Calculated properties

## HfWMn2 in Fm-3m
DFT-r2SCAN results
real part of the dielectric function at 633 nm: 18
absorptive part ε2 of the complex permittivity for 633 nm light: 41

## Y2Ag in Cmcm
DFT-r2SCAN results
real part of the dielectric function at 633 nm: -1.6
absorptive part ε2 of the complex permittivity for 633 nm light: 14

## La4MgZn2 in R-3m
DFT-r2SCAN results
real part of the dielectric function at 633 nm: -3.7
absorptive part ε2 of the complex permittivity for 633 nm light: 23

## LaInBi2 in P4/mmm
r²SCAN+rVV10 results
real part of the dielectric function at 633 nm: -8.7
absorptive part ε2 of the complex permittivity for 633 nm light: 15